DFT results

Within scalar-relativistic Hartree-Fock, an isolated neutral Cu–Tc atom pair (lowest electronic state found, relative to the separate atoms) (remark: not checked against measurements) is found to have an interaction energy ΔE_int at 1.3 Å of 34.56 eV, an interaction energy ΔE_int at 1.4 Å of 23.77 eV, an interaction energy ΔE_int at 1.5 Å of 15.94 eV, an interaction energy ΔE_int at 1.6 Å of 10.77 eV, an interaction energy ΔE_int at 1.8 Å of 5.002 eV and an interaction energy ΔE_int at 2 Å of 2.230 eV.
an isolated neutral Cu–Rh atom pair (lowest electronic state found, relative to the separate atoms) was studied in scalar-relativistic PBE0 (remark: not checked against measurements), where its interaction energy ΔE_int at 0.7 Å equals 575.8 eV, its interaction energy ΔE_int at 0.8 Å equals 335.2 eV, its interaction energy ΔE_int at 0.9 Å equals 203.7 eV, its interaction energy ΔE_int at 1 Å equals 126.0 eV, its interaction energy ΔE_int at 1.1 Å equals 78.01 eV and its interaction energy ΔE_int at 1.2 Å equals 48.13 eV.
Within scalar-relativistic MP2, an isolated neutral V–Hf atom pair (lowest electronic state found, relative to the separate atoms) (remark: not checked against measurements) is found to have an interaction energy ΔE_int at 0.35 Å of 6142.8 eV, an interaction energy ΔE_int at 0.4 Å of 4172.7 eV, an interaction energy ΔE_int at 0.45 Å of 2892.9 eV, an interaction energy ΔE_int at 0.5 Å of 2057.8 eV, an interaction energy ΔE_int at 0.6 Å of 1109.7 eV and an interaction energy ΔE_int at 0.7 Å of 622.7 eV.
the Zn–Zn pair (neutral atoms, isolated) (lowest electronic state found, relative to the separate atoms) was studied in scalar-relativistic r2SCAN (remark: not checked against measurements), where its interaction energy ΔE_int at 0.6 Å equals 773.1 eV, its interaction energy ΔE_int at 0.7 Å equals 454.7 eV, its interaction energy ΔE_int at 0.8 Å equals 271.1 eV, its interaction energy ΔE_int at 0.9 Å equals 166.0 eV, its interaction energy ΔE_int at 1 Å equals 101.5 eV and its interaction energy ΔE_int at 1.1 Å equals 62.49 eV.
an isolated pair of neutral O and Ne atoms (lowest electronic state found, relative to the separate atoms) was studied in scalar-relativistic MP2 (remark: not checked against measurements), where its interaction energy ΔE_int at 2.2 Å equals 0.151 eV, its interaction energy ΔE_int at 2.4 Å equals 0.055 eV and its interaction energy ΔE_int at 2.6 Å equals 0.017 eV.
an isolated neutral Li–Tc atom pair (lowest electronic state found, relative to the separate atoms) was studied in scalar-relativistic r2SCAN (remark: not checked against measurements), where its interaction energy ΔE_int at 0.35 Å equals 798.0 eV, its interaction energy ΔE_int at 0.4 Å equals 565.4 eV, its interaction energy ΔE_int at 0.45 Å equals 407.4 eV and its interaction energy ΔE_int at 0.5 Å equals 299.1 eV.
Within scalar-relativistic PBE0, an isolated neutral P–V atom pair (lowest electronic state found, relative to the separate atoms) (remark: not checked against measurements) is found to have an interaction energy ΔE_int at 0.15 Å of 11773.5 eV, an interaction energy ΔE_int at 0.2 Å of 6743.1 eV, an interaction energy ΔE_int at 0.25 Å of 4304.9 eV, an interaction energy ΔE_int at 0.3 Å of 2892.6 eV, an interaction energy ΔE_int at 0.35 Å of 1965.8 eV and an interaction energy ΔE_int at 0.4 Å of 1379.6 eV.
Within scalar-relativistic r2SCAN, an isolated neutral O–F atom pair (lowest electronic state found, relative to the separate atoms) (remark: not checked against measurements) is found to have an interaction energy ΔE_int at 0.3 Å of 770.3 eV, an interaction energy ΔE_int at 0.35 Å of 534.4 eV, an interaction energy ΔE_int at 0.4 Å of 374.1 eV, an interaction energy ΔE_int at 0.45 Å of 263.9 eV, an interaction energy ΔE_int at 0.5 Å of 186.9 eV and an interaction energy ΔE_int at 0.6 Å of 94.54 eV.
Within scalar-relativistic Hartree-Fock, an isolated neutral In–Hf atom pair (lowest electronic state found, relative to the separate atoms) (remark: not checked against measurements) is found to have an interaction energy ΔE_int at 0.4 Å of 7880.3 eV, an interaction energy ΔE_int at 0.45 Å of 5426.8 eV, an interaction energy ΔE_int at 0.5 Å of 3834.7 eV, an interaction energy ΔE_int at 0.6 Å of 2070.3 eV, an interaction energy ΔE_int at 0.7 Å of 1186.5 eV and an interaction energy ΔE_int at 0.8 Å of 697.0 eV.
Within scalar-relativistic LDA, an isolated neutral Nb–Lu atom pair (lowest electronic state found, relative to the separate atoms) (remark: not checked against measurements) is found to have an interaction energy ΔE_int at 0.35 Å of 9770.4 eV, an interaction energy ΔE_int at 0.4 Å of 6687.3 eV, an interaction energy ΔE_int at 0.45 Å of 4698.1 eV, an interaction energy ΔE_int at 0.5 Å of 3321.1 eV, an interaction energy ΔE_int at 0.6 Å of 1724.8 eV and an interaction energy ΔE_int at 0.7 Å of 971.0 eV.
Within scalar-relativistic LDA, an isolated neutral P–Sc atom pair (lowest electronic state found, relative to the separate atoms) (remark: not checked against measurements) is found to have an interaction energy ΔE_int at 1 Å of 71.76 eV, an interaction energy ΔE_int at 1.1 Å of 44.13 eV, an interaction energy ΔE_int at 1.2 Å of 27.00 eV, an interaction energy ΔE_int at 1.3 Å of 16.53 eV, an interaction energy ΔE_int at 1.4 Å of 9.843 eV and an interaction energy ΔE_int at 1.5 Å of 5.097 eV.
an isolated neutral He–Os atom pair (lowest electronic state found, relative to the separate atoms) was studied in scalar-relativistic CCSD(T) (remark: not checked against measurements; lacks spin-orbit coupling, which matters here), where its interaction energy ΔE_int at 1.2 Å equals 6.468 eV, its interaction energy ΔE_int at 1.3 Å equals 4.070 eV, its interaction energy ΔE_int at 1.4 Å equals 2.759 eV, its interaction energy ΔE_int at 1.5 Å equals 2.087 eV, its interaction energy ΔE_int at 1.6 Å equals 1.772 eV and its interaction energy ΔE_int at 1.8 Å equals 1.208 eV.